First-principles data

GGA-PBEsol run on Y6P2As3Sb in C2/m finished: formation energy per atom = -1.53 eV per atom
r²SCAN run on Ca2CdPAs in Cmc21 finished: formation energy per atom = -1.10 eV per atom
GGA-PBEsol run on Pd4CuAgSn8 in C2/m finished: formation energy per atom = -0.34 eV per atom
r²SCAN run on La-Pd-Au-Sn compound LaPdAuSn2 in P21/m finished: formation energy per atom = -0.79 eV per atom
MS1 run on In4GaTe5 in Immm (remark: doubtful: it includes the strain energy of another functional's geometry) finished: formation energy per atom = -0.26 eV per atom
GGA-PBEsol run on Pt-Ni-Cu compound Pt2NiCu3 in I41/amd finished: formation energy per atom = -0.08 eV per atom
r²SCAN run on BaSr2Au3Zn6Ga3 in Fmm2 finished: formation energy per atom = -0.48 eV per atom
GGA-PBEsol run on Fe-Pt compound Fe3Pt in I4/mmm finished: formation energy per atom = -0.03 eV per atom
r2SCAN+SOC run on Nb-V-Ga compound Nb4VGa3 in I4/mcm (remark: doubtful: it includes the strain energy of another functional's geometry) finished: formation energy per atom = -0.40 eV per atom
HSE run on Rh-Pd-Ga compound RhPdGa in I4mm (remark: doubtful: it includes the strain energy of another functional's geometry) finished: formation energy per atom = -0.64 eV per atom
MS-B86bl run on Ce3UB3C5 in Pmm2 (remark: doubtful: it includes the strain energy of another functional's geometry) finished: formation energy per atom = -0.31 eV per atom
DFT-LDA run on CaLaSe2 in I41/amd (remark: doubtful: it includes the strain energy of another functional's geometry) finished: formation energy per atom = -2.02 eV per atom
GGA-PBEsol run on Mn4Rh4CoIr3Si4 in P-43m finished: formation energy per atom = -0.47 eV per atom
r2SCAN+SOC run on Sc-Ir-Pt compound Sc6Ir5Pt in Cmmm finished: formation energy per atom = -1.14 eV per atom
r²SCAN run on ScInSe2 (scandium indium selenide) in R-3m finished: formation energy per atom = -1.37 eV per atom
SevenNet-0 (machine-learned potential) run on MgMn2Cl6 (magnesium manganese chloride) in C2/m (remark: not the ground state; doubtful: it includes the strain energy of another functional's geometry) finished: formation energy per atom = -1.43 eV per atom
MACE-MPA-0 (machine-learned potential) run on SnGe3Se8 in C2 finished: formation energy per atom = -0.28 eV per atom
MACE-MPA-0+D3(BJ) (machine-learned potential) run on SrNbNO2 in I4cm finished: formation energy per atom = -2.39 eV per atom
HSE run on BaSb2P in C2/m finished: formation energy per atom = -0.60 eV per atom
SCAN+rVV10 run on Co3Ni5 in P2/m (remark: doubtful: it includes the strain energy of another functional's geometry) finished: formation energy per atom = -0.01 eV per atom
r²SCAN run on ZrNbTiGe2 (zirconium niobium titanium germanide) in Cmmm finished: formation energy per atom = -0.73 eV per atom
HSE run on Ag-Au-Cu compound Ag2Au7Cu in Pm finished: formation energy per atom = -0.04 eV per atom
r2SCAN+rVV10 run on rhombohedral Mn5Al8 (remark: doubtful: it includes the strain energy of another functional's geometry) finished: formation energy per atom = -0.17 eV per atom [lab value: formation enthalpy -40.8 kcal/mol (298 K)]
MS-PBEl run on HfZrMo2O10 (hafnium zirconium molybdenum oxide) in P-1 (remark: doubtful: it includes the strain energy of another functional's geometry) finished: formation energy per atom = -2.51 eV per atom